Computed values

According to PET-OMat-S (machine-learned potential), Y2VCu3 (#166) has a volume per atom of 17.8 Å^3/atom. According to r2SCAN, ZnTa2O6 (#44) has a unit cell dimension a of 5.625 Å, a b lattice parameter of 7.483 Å, a cell length c of 5.152 Å, a density of 8.014 g/cc and a mean nearest-neighbor separation of 1.937 Å. According to PBEsol, Ca6HfSe8 (#225) has a volume per atom of 26.3 Å^3/atom. At the HSE06 level, VCuAl (#129) (remark: doubtful: it includes the strain energy of another functional's geometry) shows an enthalpy of formation of -0.25 eV/atom. According to rVV10, Hf3Se4Te2 (#12) ((100) biaxial strain, ε = -3%) has a lowest optical phonon frequency at Γ (imaginary shown as negative) of 46.44 cm-1. At the r²SCAN+D3(BJ) level, CuAgAl2C2O2Cl8 (P1) (-1.5% uniaxial strain along [010]) shows an E_strain of 0.529 meV per atom and a σ (uniaxial, tension positive) of -0.484 GPa. At the r2SCAN level, ZrS (#129) shows an enthalpy of formation of -1.69 eV/atom. At the r2SCAN level, BeHF (#24) ((100) biaxial strain, ε = -1%) shows a d_max from F to its first coordination shell of 1.546 Å and a (100) out-of-plane strain of -0.013 %. At the rSCAN level, AuAlTe2 (#122) (remark: doubtful: it includes the strain energy of another functional's geometry) shows an enthalpy of formation of -0.37 eV/atom. At the OFR2 level, CaTiPt2Sn (I-4m2) shows a calculated band gap of 0.00 eV. According to rev-vdW-DF2, Zn4In3HgAl4 (#107) (remark: doubtful: it includes the strain energy of another functional's geometry) has a ZnInAl–ZnHgAl mixing energy (P4/nmm endmembers as reference) of -0.660 meV per atom. According to SCAN, NbPtGa (#216) (uniaxial [001] strain of +2%) has a calculated band gap of 0.72 eV. According to BEEF-vdW, CdSiTeO6 (P312) (remark: without LO-TO splitting) has a maximum zone-center phonon frequency (no LO-TO splitting) of 706 cm-1. At the PET-OMat-S+D3(BJ) (machine-learned potential) level, Sc4N2O3 (#12) shows a bulk modulus B0 of 149 GPa. At the HSE12s level, Pd8TeS (#81) ((001) biaxial strain, ε = -0.8%) shows a DOS near EF (about ±0.2 eV) of 0.336 states/eV per atom, an E_strain of 0.981 meV per atom and an average in-plane stress (tensile positive) of -1.244 GPa. According to PBEsol, Ti2C (P-3m1) has a volume per atom of 12.9 Å^3/atom.